Simulation summary

tetragonal GaCsOBr2 (P-4, #81) by r2SCAN => mass density 3.81 g/cc, ΔE vs. competing phases 99 meV atom⁻¹, energy of cohesion 3.51 eV per atom
Pt5Zn3 (Cmmm) by r2SCAN => mass density 16.75 g/cc, ΔE vs. competing phases 1 meV atom⁻¹, energy of cohesion 4.60 eV per atom, electronic DOS g(EF) 0.52 per eV per atom
cubic Al2PdLi (Fm-3m, #225) by r2SCAN => mass density 4.96 g/cc, ΔE vs. competing phases -23 meV atom⁻¹, electronic DOS g(EF) 0.22 per eV per atom
PdPtAgH (P3m1) by r2SCAN+rVV10 => mass density 13.81 g/cc, ΔE vs. competing phases 86 meV atom⁻¹, energy of cohesion 4.03 eV per atom, electronic DOS g(EF) 0.32 per eV per atom
CsNaZnTe2 (C2/c) by r2SCAN+rVV10 => mass density 4.41 g/cc, ΔE vs. competing phases 24 meV atom⁻¹, energy of cohesion 2.68 eV per atom
tetragonal SmH3 (I4/mmm, #139) by r2SCAN => mass density 6.76 g/cc, ΔE vs. competing phases 61 meV atom⁻¹; vs experimental value: SmH3 (hexagonal, P-3c1): density = 6.06 g/cm³
CuBr (Fm-3m) by r2SCAN => mass density 6.21 g/cc, ΔE vs. competing phases 199 meV atom⁻¹, energy of cohesion 2.79 eV per atom; vs experimental value: CuBr (F-43m): cohesive energy = 2.9 eV per atom; CuBr (sphalerite, F-43m): density = 5.26 g/cm³ (shock-synthesized, metastable contracted cell)
Na2BaPb (F-43m) by r2SCAN => mass density 4.66 g/cc, energy of cohesion 2.13 eV per atom, electronic DOS g(EF) 0.016 per eV per atom
Si3P2 (C2/m) by r2SCAN => mass density 2.30 g/cc, energy of cohesion 4.26 eV per atom
monoclinic ordered Sn0.5Ge0.5F2 (P21, #4) by r2SCAN+rVV10 => mass density 4.63 g/cc, ΔE vs. competing phases 50 meV atom⁻¹, energy of cohesion 4.16 eV per atom
SrAuAs (P63/mmc) by r2SCAN => mass density 8.03 g/cc, ΔE vs. competing phases -118 meV atom⁻¹, energy of cohesion 3.76 eV per atom, electronic DOS g(EF) 0.03 per eV per atom
cubic InLa3B (Pm-3m, #221) by r2SCAN => mass density 5.89 g/cc, ΔE vs. competing phases 195 meV atom⁻¹, energy of cohesion 4.35 eV per atom, electronic DOS g(EF) 1.05 per eV per atom
orthorhombic Ca5Tl4Cs6Cl20 (Imm2, #44) by r2SCAN+rVV10 => mass density 3.70 g/cc, ΔE vs. competing phases 40 meV atom⁻¹, energy of cohesion 3.76 eV per atom
monoclinic Cs2CO3 (P21/c, #14) by r2SCAN => mass density 4.26 g/cc, energy of cohesion 4.80 eV per atom; vs experimental value: density = 4.24 g/cm³ (monoclinic, 298 K)
YC2H (Cmcm) by r2SCAN => mass density 4.68 g/cc, energy of cohesion 5.55 eV per atom, electronic DOS g(EF) 0.057 per eV per atom
NaCl (F-43m) by r2SCAN+rVV10 => mass density 1.68 g/cc, ΔE vs. competing phases 137 meV atom⁻¹, energy of cohesion 3.23 eV per atom; vs experimental value: NaCl (Fm-3m): cohesive energy = 640 kJ/mol, or 3.32 eV per atom (enthalpy of atomization); NaCl (face-centred cubic, Fm-3m): density = 2.16 g/cm³